Within r²SCAN+rVV10, a Fm$\bar{3}$m SrF$_{2}$(110)/F$\bar{4}$3m AlAs(110) stack is found to have a work of separation of 1.10 J/m², a shortest distance across of 1.81 Å and an interface dipole of -3.27 eV.

Within r²SCAN+rVV10, a Fm$\bar{3}$m LiI(100)/P$\bar{4}$m2 AlInP$_{2}$(100) [zincblende (110)] stack is found to have a work of separation of 0.271 J/m², a shortest distance across of 2.52 Å and an interface dipole of -0.990 eV.

a P2$_{1}$/c La$_{2}$SiO$_{5}$(010)/Pa$\bar{3}$ MgSe$_{2}$(100) stack was studied in r²SCAN+rVV10, where its work of separation equals 0.701 J/m², its shortest distance across equals 1.95 Å and its interface dipole equals -0.977 eV.

an Imma BaAg$_{2}$(011)/P2$_{1}$/c Pt$_{5}$Se$_{4}$(10$\bar{2}$) stack was studied in r²SCAN+rVV10, where its work of separation equals 1.61 J/m², its shortest distance across equals 2.71 Å and its contact potential equals -3.00 eV.

Within r²SCAN+rVV10, the Sr-terminated orthorhombic perovskite-type SrZrO$_{3}$(101)–Pd(111) interface (remark: this method failed a lab check: a work of adhesion's change between two substrates) is found to have a work of separation of 1.13 J/m², a work of adhesion (at most twice the metal's surface energy) of 1.13 J/m² and a contact angle of 114 degrees.

Within r²SCAN+rVV10, a Fm$\bar{3}$m Pt(111)/F$\bar{4}$3m CdS(111)A stack (remark: this method failed a lab check: work of separation) is found to have a work of separation of 2.00 J/m².

Within r²SCAN+rVV10, a P4$_{2}$/mnm TaO$_{2}$(110)/P6$_{3}$mc CdS(10$\bar{1}$0) stack (remark: this method failed a lab check: work of separation) is found to have a work of separation of 1.09 J/m².

a P6$_{3}$/mmc V$_{2}$GaC(0001)/F$\bar{4}$3m GaAs(111)B stack was studied in r²SCAN+rVV10 (remark: this method failed a lab check: work of separation), where its work of separation equals 3.46 J/m².

Within r²SCAN+rVV10, a Fm$\bar{3}$m KCl(110)/Pnma SnSe(100) stack, fit 2 is found to have a work of separation of 0.289 J/m², a shortest distance across of 3.13 Å and an interface dipole of -0.516 eV.

a Fm$\bar{3}$m CaF$_{2}$(110)/Fm$\bar{3}$m MgS(100) stack was studied in r²SCAN+rVV10, where its work of separation equals 0.824 J/m², its shortest distance across equals 2.16 Å and its interface dipole equals -1.93 eV.

Within r²SCAN+rVV10, a R$\bar{3}$m CuAlO$_{2}$(01$\bar{1}$2)/P$\bar{4}$m2 AlInP$_{2}$(100) [zincblende (110)] stack is found to have a work of separation of 0.784 J/m², a shortest distance across of 1.79 Å and an interface dipole of -0.719 eV.

Within r²SCAN+rVV10, a P$\bar{4}$m2 Ga$_{2}$AsP(100) [zincblende (110)]/F$\bar{4}$3m GaP(110) stack is found to have a work of separation of 2.13 J/m², a shortest distance across of 2.34 Å and an interface dipole of -0.0299 eV.

Within r²SCAN+rVV10, Pm-3m KMgF3(100) on P-4m2 AlGaAs2(100) [zincblende (110)], fit 4 is found to have a work of separation of 0.470 J/m², a shortest distance across of 1.88 Å and an interface dipole of -0.802 eV.

a Fm$\bar{3}$m Au(111)/P6$_{3}$/mmc Pt$_{2}$B(0001) stack was studied in r²SCAN+rVV10, where its work of separation equals 3.30 J/m², its shortest distance across equals 2.88 Å and its contact potential equals -0.204 eV.

a Fm$\bar{3}$m LiBr(110)/P4$_{2}$/mnm SnO$_{2}$(110) stack was studied in r²SCAN+rVV10, where its work of separation equals 0.888 J/m², its shortest distance across equals 1.83 Å and its interface dipole equals -0.985 eV.

an I4$_{1}$/amd TiO$_{2}$(112)/F$\bar{4}$3m AlP(110) stack, fit 2 was studied in r²SCAN+rVV10, where its work of separation equals 1.14 J/m², its shortest distance across equals 1.74 Å and its interface dipole equals -0.105 eV.

a P6$_{3}$mc GaN(10$\bar{1}$0)/P2$_{1}$ Te$_{2}$O$_{5}$(001) stack was studied in r²SCAN+rVV10, where its work of separation equals 1.24 J/m², its shortest distance across equals 1.88 Å and its interface dipole equals -0.558 eV.

P4/nmm AgLaOS(001) on Fm-3m YN(100) was studied in r²SCAN+rVV10, where its work of separation equals 1.68 J/m², its shortest distance across equals 2.18 Å and its interface dipole equals 1.05 eV.

Within r²SCAN+rVV10, R3m MoS2(0001) on P63mc InN(11-20) is found to have a work of separation of 0.448 J/m², a shortest distance across of 2.96 Å and an interface dipole of -0.267 eV.

a P6$_{3}$/mmc Zr(10$\bar{1}$1)/R$\bar{3}$m B$_{6}$P(10$\bar{1}$1) stack was studied in r²SCAN+rVV10 (remark: this method failed a lab check: work of separation), where its work of separation equals 4.69 J/m².

Within r²SCAN+rVV10, a Fd$\bar{3}$m La$_{2}$Hf$_{2}$O$_{7}$(110)/F$\bar{4}$3m SiGe(110) stack is found to have a work of separation of 1.21 J/m², a shortest distance across of 1.70 Å and an interface dipole of -2.20 eV.

Within r²SCAN+rVV10, Ni(001) on YAlO3(100) (orthorhombic perovskite structure) (remark: this method failed a lab check: a work of adhesion's change between two substrates) is found to have a work of separation of 1.84 J/m², a work of adhesion (at most twice the metal's surface energy) of 1.84 J/m² and a contact angle of 112 degrees.

a Pm$\bar{3}$m LaB$_{6}$(111)/P$\bar{3}$m1 La$_{2}$O$_{3}$(0001) stack was studied in r²SCAN+rVV10 (remark: this method failed a lab check: work of separation), where its work of separation equals 0.918 J/m².

Within r²SCAN+rVV10, Fm-3m SrCl2(111) on P-3m1 Ge2Sb2Te5(0001) is found to have a work of separation of 0.174 J/m², a shortest distance across of 3.64 Å and an interface dipole of 0.108 eV.